Computed values

MgTlBiCl6 [P312] was studied in GGA-PBEsol (remark: doubtful), where its electron effective mass equals 0.81 m0. ordered Sr0.5Ca0.5S [R-3m] was studied in vdW-DF-cx, where its electron effective mass equals 0.40 m0. Within HSE06+D3(BJ), Zr4S2TeSe5 [P1] is found to have an electron effective mass of 0.44 m0. Within DFT-LDA, ordered In0.5Al0.5Cl3 [C2] is found to have an electron effective mass of 0.72 m0. Within TASK, Cs2TeO4 [I4/mmm] is found to have an electron effective mass of 0.77 m0. NiZrO3 [R-3] was studied in r²SCAN (remark: doubtful), where its electron effective mass equals 2.41 m0. Cs2TeCl4IBr [I4mm] was studied in GGA-PBEsol, where its electron effective mass equals 0.46 m0. Mg2Be3STe4 [R3m] was studied in GGA-PBEsol, where its electron effective mass equals 0.28 m0. Within GLLB-SC, ordered MgSe0.5Te0.5 [R-3m] is found to have an electron effective mass of 0.29 m0. Within r2SCAN+D4, Rb2Ra2SO2 [C2/m] is found to have an electron effective mass of 0.40 m0. NaLiBe2Sb2 [P-3m1] was studied in GGA-PBEsol, where its electron effective mass equals 0.35 m0. ZnSiN2 [R3m] was studied in r2SCAN+D4, where its electron effective mass equals 0.26 m0. tetragonal BaO2 [I4/mmm] was studied in GGA-PBEsol, where its electron effective mass equals 0.56 m0. Within GGA-PBEsol, CsRbLi2S2 [P4mm] is found to have an electron effective mass of 0.32 m0. Na3Cu2AuC6 [C2/m] was studied in r2SCAN+SOC, where its electron effective mass equals 0.30 m0. Within DFT-LDA, CaSiF6 [Fm-3m] is found to have an electron effective mass of 0.63 m0. Within PBEsol+U, Ca2MgAsClI2 [Pm] is found to have an electron effective mass of 0.33 m0. Within r2SCAN+D3(BJ)-ATM, Sr2HgF6 [Immm] is found to have an electron effective mass of 0.72 m0. Within GGA-PBEsol, SrPbO2 [Pmmn] (remark: doubtful) is found to have an electron effective mass of 0.91 m0. Ba4OSe3 [R-3m] was studied in DFT-LDA, where its electron effective mass equals 0.41 m0. CaCdOSe [P63mc] was studied in GGA-PBEsol, where its electron effective mass equals 0.18 m0. CdGaPSe [R3m] was studied in mBJ, where its electron effective mass equals 0.15 m0. ordered CdI1.5Cl1.5 [C2] was studied in AM05, where its electron effective mass equals 1.20 m0. Within GGA-PBEsol, Rb2LuInI6 [Fm-3m] is found to have an electron effective mass of 0.31 m0. Mg2Ga2S2Se3 [P-3m1] was studied in r2SCAN+D3(BJ)-ATM, where its electron effective mass equals 0.17 m0. TaIrSi [F-43m] was studied in AM05, where its electron effective mass equals 0.25 m0. MgAg2SnS4 [I-4] was studied in vdW-DF-cx, where its electron effective mass equals 0.15 m0. Within vdW-DF-C09, SbGa3Se4S2 [Cm] is found to have an electron effective mass of 0.55 m0. LuInGa2N4 [I-4] was studied in GGA-PBEsol, where its electron effective mass equals 0.19 m0. Within GGA-PBEsol, AgSnSeF [P4/nmm] (remark: doubtful) is found to have an electron effective mass of 0.26 m0. Within AM05, FrCs4HBr4 [I4/m] is found to have an electron effective mass of 0.63 m0. Within DFT-LDA, CsKRb2Te2 [P-3m1] is found to have an electron effective mass of 0.21 m0.